DFT results

zinc-blende MgTe, (110) face / band alignment in G0W0 (on r2SCAN's bands) / G0W0 ionization potential: 7.25 eV / E_vac − E_CBM (G_0W_0): 3.08 eV / one-shot GW hole barrier ΔEv from TiO2 (rutile): -0.93 eV / lowest carrier injection barrier from rutile-phase TiO2 in one-shot GW: -0.93 eV / G0W0 electron injection barrier from rutile TiO2 at the most stable face: 1.70 eV
monoclinic CaBi3O6 (C2/c, monoclinic), (011) face, atoms: as cut / band alignment in G0W0 (on r2SCAN's bands) / G0W0 ionization potential: 6.66 eV / E_vac − E_CBM (G_0W_0): 4.44 eV
Rb2HgTe2 (Ibam), (010) surface / band alignment in G0W0 (on r2SCAN's bands) / G0W0 ionization potential: 4.86 eV / E_vac − E_CBM (G0W0, most stable face): 2.32 eV
orthorhombic ordered In0.5Al0.5N (Pna21, orthorhombic), (100) face / G₀W₀@r2SCAN, with the vacuum from r2SCAN / G0W0 ionization potential: 6.82 eV / E_vac − E_CBM (G_0W_0): 3.75 eV
4H-SnSe2, (0001) face / band alignment in G0W0 (on r2SCAN's bands) / G0W0 ionization potential: 6.65 eV / E_vac − E_CBM (G0W0, most stable face): 5.75 eV; vs experiment: SnSe2 (P-3m1): electron affinity = 5.18 eV (n-type)
ferroelectric SrBi2Ta2O9, (100) face / band alignment in G0W0 (on r2SCAN's bands) / G0W0 ionization potential: 8.86 eV / E_vac − E_CBM (G_0W_0): 4.74 eV / G0W0 valence band offset (hole barrier) from CdTe at the most stable surface: 2.57 eV / limiting band-offset barrier for carriers from CdTe (G₀W₀): -0.25 eV / conduction-band discontinuity ΔEC with respect to CdTe (one-shot GW, lowest-energy surface): -0.25 eV; vs experiment: SrBi2Ta2O9 (Cmc21): electron affinity = 3.4 eV (film, XPS)
rhombohedral ZnGaAsS (R3m, rhombohedral), (11-20) face / band alignment in G0W0 (on r2SCAN's bands) / G0W0 ionization potential: 6.06 eV / E_vac − E_CBM (G_0W_0): 3.99 eV / G0W0 driving force for photocatalytic hydrogen evolution at pH 7: 0.03 eV / depth of the G₀W₀ valence band maximum below the water oxidation level at pH 7: 0.80 eV / limiting overpotential available for splitting neutral water at the most stable facet from one-shot GW: 0.03 eV
monoclinic KAlF4 (P21/m, monoclinic), (100) face / band alignment in G0W0 (on r2SCAN's bands) (remark: about 1.2 eV more on a face of like energy) / G0W0 ionization potential: 10.25 eV / E_vac − E_CBM (G0W0, most stable face): -2.17 eV
CdZn3Te4 (P-43m), (110) surface / band alignment in G0W0 (on r2SCAN's bands) / G0W0 ionization potential: 6.22 eV / E_vac − E_CBM (G0W0, most stable face): 3.95 eV
ScSbS3 (P21/m), (001) surface / band alignment in G0W0 (on r2SCAN's bands) / G0W0 ionization potential: 6.33 eV / E_vac − E_CBM (G_0W_0): 4.63 eV
triclinic Bi(N3)3 (P-1, triclinic), (100) face / band alignment in G0W0 (on r2SCAN's bands) / G0W0 ionization potential: 7.73 eV / E_vac − E_CBM (G_0W_0): 3.78 eV
rhombohedral Ba3(PO4)2 (R-3m, rhombohedral), (0001) face, atoms: as cut / G₀W₀@r2SCAN, with the vacuum from r2SCAN / G0W0 ionization potential: 5.54 eV / E_vac − E_CBM (G_0W_0): -2.75 eV
orthorhombic ZnBeO2 (Pna21, orthorhombic), (100) face / band alignment in G0W0 (on r2SCAN's bands) (remark: about 0.5 eV more on a face of like energy) / G0W0 ionization potential: 8.34 eV / E_vac − E_CBM (G0W0, most stable face): 2.60 eV
tetragonal RaSr3Zr4O12 (I4mm, tetragonal), (100) face / band alignment in G0W0 (on r2SCAN's bands) (remark: from the mean of two faces 1.4 eV apart; the crystal distorts in a learned potential) / G0W0 ionization potential: 5.99 eV / E_vac − E_CBM (G0W0, most stable face): 0.62 eV
pyrochlore La2Sn2O7, (211) face / band alignment in G0W0 (on r2SCAN's bands) (remark: from the mean of two unlike faces; about 0.3 eV more on a face of like energy) / G0W0 ionization potential: 7.00 eV / E_vac − E_CBM (G_0W_0): 2.02 eV
orthorhombic BaCaGa4O8 (Imm2, orthorhombic), (100) face / band alignment in G0W0 (on r2SCAN's bands) (remark: from the mean of two faces 1.3 eV apart) / G0W0 ionization potential: 7.92 eV / E_vac − E_CBM (G0W0, most stable face): 2.08 eV
orthorhombic Sr3In2P4 (Pnnm, orthorhombic), (100) face / band alignment in G0W0 (on r2SCAN's bands) / G0W0 ionization potential: 4.12 eV / E_vac − E_CBM (G0W0, most stable face): 2.58 eV
cubic AcAlO3 (Pm-3m, cubic), (211) face / band alignment in G0W0 (on r2SCAN's bands) (remark: about 1.2 eV less on a face of like energy) / G0W0 ionization potential: 7.79 eV / E_vac − E_CBM (G0W0, most stable face): 1.55 eV
monoclinic HoCrO4Cl (C2/m, monoclinic), (001) face / band alignment in G0W0 (on r2SCAN's bands) (remark: 4f levels left out) / G0W0 ionization potential: 9.24 eV
Sr3Ga4O9 (P-1), (100) surface / band alignment in G0W0 (on r2SCAN's bands) / G0W0 ionization potential: 7.08 eV / E_vac − E_CBM (G_0W_0): 1.53 eV